Computed values

Q: What does MACE-MPA-0 (machine-learned potential) give for the (100) facet of TiFe2Al5 (space group #139) (t_film = 9.8 Å)?
A: The surface energy is 1.8 J/m2.

Task: estimate the DFT (PBEsol) result for Pb incorporated on the Ge sublattice (site 2 of 2) in BeZnGe2N4 (space group #82) (1 in every 10 substituted).
Answer: calculated widest gap near the Fermi level 1.767 eV and calculated gap between filled and empty levels 1.767 eV

Q: What does AM05 give for a (100)-oriented film of Pd2Au6Al (thickness ≈ 14 Å, indices referred to the ordered cell, Ag substituted for the outermost Au)?
A: The calculated band gap is 0.0 eV.

Q: What does r2SCAN meta-GGA give for a (100)-oriented film of ZrS (approximately 9 Å thick, with O on the outermost S sites)?
A: The density of states within about 0.2 eV of the Fermi level is 0.577 states/eV per atom.

Task: estimate the r²SCAN+D3(BJ) result for YPdZn (space group #189).
Answer: density of states within about 0.2 eV of the Fermi level 0.677 states/eV per atom

Task: estimate the SCAN+rVV10 result for Sn6Ge3Si (space group #8).
Answer: density of states within about 0.4 eV of the Fermi level 0.128 states/eV per atom

Q: What does r2SCAN meta-GGA give for the (11-20) facet of Co5Pd (space group #164) (t_film = 7.6 Å)?
A: The density of states within about 0.2 eV of the Fermi level is 0.781 states/eV per atom, the spin polarisation near the Fermi level is -60.41 % and the largest spin moment on one atom is 2.130 μB.

Q: What does r²SCAN+SOC give for Ta6Nb (space group R-3)?
A: The density of states within about 0.4 eV of the Fermi level is 1.317 states/eV per atom.

Q: What does DFT (PBEsol) give for the (100) facet of AgAlS2 (space group #33) (t_film = 9.9 Å)?
A: The surface energy is 0.5 J/m2.

Q: What does AM05 give for the (100) facet of LaFe2PN (space group #63) (t_film = 5.6 Å)?
A: The density of states within about 0.2 eV of the Fermi level is 1.059 states/eV per atom.

Q: What does r2SCAN meta-GGA give for KRhTe2 (space group #164)?
A: The lattice constant a is 4.100 Å and the lattice constant c is 7.763 Å.

Task: estimate the TPSS result for a neutral vacant F site in SrSnF6 (space group #149) (simulation box of 24 atoms).
Answer: net spin moment of the cell 1 μB and largest spin moment on one atom 0.433 μB

Task: estimate the DFT (PBEsol) result for the (001) facet of TlFeBr3 (space group #62) (t_film = 7.5 Å).
Answer: density of states within about 0.2 eV of the Fermi level 0.746 states/eV per atom, spin polarisation near the Fermi level -100 % and largest spin moment on one atom 3.476 μB

Task: estimate the HSE06 hybrid DFT result for Ba incorporated on the Y sublattice in YScO3 (space group #74) (1 in every 6 substituted).
Answer: calculated widest gap near the Fermi level 4.098 eV, calculated gap between filled and empty levels 1.224 eV, net spin moment of the cell 1 μB and largest spin moment on one atom 0.757 μB
Experimentally, YScO3 (amorphous) has a band gap of 6.0 eV (film).

Task: estimate the r2SCAN meta-GGA result for Si substituting for P (site 1 of 2) in Ga4PAsSb2 (space group Cm) (1 in 4).
Answer: calculated widest gap near the Fermi level 0.494 eV and calculated gap between filled and empty levels 0.000 eV

Q: What does HSE06 hybrid DFT give for a (11-20)-oriented film of Ca2SF2 (thickness ≈ 10 Å, indices referred to the ordered cell, Zn substituted for the outermost Ca)?
A: The calculated band gap is 3.8 eV.

Q: What does HSE06 hybrid DFT give for Ge3SiC (space group #8)?
A: The density of states within about 0.4 eV of the Fermi level is 0.019 states/eV per atom.

Task: estimate the DFT (PBEsol) result for the (110) facet of Pb2SeO4F2 (space group #15) (t_film = 8.7 Å).
Answer: surface energy 0.3 J/m2

Task: estimate the BLYP result for a (100)-oriented film of Ca4GeS5 (roughly 9 angstroms thick, using the ordered phase's crystallographic axes).
Answer: calculated smallest direct gap 2.469 eV

Q: What does optB88-vdW give for a neutral vacant Hf site in Hf2CSi (space group #194) (simulation box of 32 atoms)?
A: The density of states within about 0.4 eV of the Fermi level is 0.303 states/eV per atom.

Q: What does PBEsol+D3 give for neutral Li in an interstitial position in LaOH (space group #166) (24-atom supercell, referenced to the pure elements) (remark: doubtful: it includes the strain energy of another functional's geometry)?
A: The defect formation energy is 0.4 eV.

Task: estimate the vdW-DF-C09 result for neutral Cu on the Zn site in Cu3Zn (space group #12) (simulation box of 32 atoms).
Answer: density of states within about 0.4 eV of the Fermi level 0.266 states/eV per atom

Task: estimate the DFT (PBEsol) result for Nb2NiPtSi4 (space group #115).
Answer: volume 14 Å³/atom

Task: estimate the DFT (PBEsol) result for Heusler TiCo2Ga.
Answer: density of states within about 0.4 eV of the Fermi level 0.577 states/eV per atom, spin polarisation near the Fermi level 39.40 % and largest spin moment on one atom 0.577 μB

Task: estimate the optB88-vdW result for neutral interstitial La in La8As5S3 (space group #166) (simulation box of 32 atoms).
Answer: density of states within about 0.4 eV of the Fermi level 0.390 states/eV per atom

Task: estimate the r2SCAN meta-GGA result for In incorporated on the Mn sublattice (site 2 of 2) in MnSb2Te4 (space group #2) (1 in every 4 substituted) (remark: not the ground state; doubtful: it includes the strain energy of another functional's geometry).
Answer: substitution energy 0.5 eV

Task: estimate the r2SCAN meta-GGA result for MgCdSSe (space group #8).
Answer: calculated smallest direct gap 2.173 eV

Q: What does r2SCAN meta-GGA give for the (010) surface of MnCoAlB2 (space group Amm2) (5.8 Å film)?
A: The density of states within about 0.2 eV of the Fermi level is 0.572 states/eV per atom.

Q: What does DFT (PBEsol) give for the (110) facet of PdAuSn (space group #107) (t_film = 10.0 Å)?
A: The calculated band gap is 0.0 eV.

Q: What does PET-OMAD-S (machine-learned potential) give for a neutral vacant La site (next to 3 Pt) in La8IrPt5 (space group #82) (28-atom supercell, referenced to the pure elements)?
A: The defect formation energy is 1.8 eV.

Q: What does DFT (PBEsol) give for Ta2CN (space group #187)?
A: The density of states within about 0.2 eV of the Fermi level is 0.504 states/eV per atom.

Task: estimate the DFT-LDA result for the (100) surface of Mn2PAs (space group Pmn21) (9.7 Å film).
Answer: density of states within about 0.2 eV of the Fermi level 0.531 states/eV per atom, spin polarisation near the Fermi level -38.79 % and largest spin moment on one atom 3.180 μB